## V2MnCoP2 [R3m]
DFT (PBE) results
remark: doubtful: the gap is so narrow that the bands may be crossed or inverted
calculated band gap Eg: 0.14 eV